{"formula": "gas-phase reaction BiH2(SMe) → BiH2 + SMe", "xc": "PBE0-D3(BJ)", "Bi-S bond length to the leaving ligand in the reactant [Å]": 2.504, "total Wiberg-Mayer bond order to the leaving ligand": 0.96, "inverse compliance constant of the breaking bond [N/m]": 167, "q_Bader(LG), reactant (LG = leaving group) [e]": -0.36, "electronic dissociation energy to unrelaxed fragments [kJ mol⁻¹]": 230}
{"formula": "gas-phase reaction BiCl2(SMe) → BiCl2 + SMe", "xc": "PBE0-D3(BJ)", "Bi-S bond length to the leaving ligand in the reactant [Å]": 2.480, "total Wiberg-Mayer bond order to the leaving ligand": 1.00, "inverse compliance constant of the breaking bond [N/m]": 175, "q_Bader(LG), reactant (LG = leaving group) [e]": -0.31, "electronic dissociation energy to unrelaxed fragments [kJ mol⁻¹]": 245}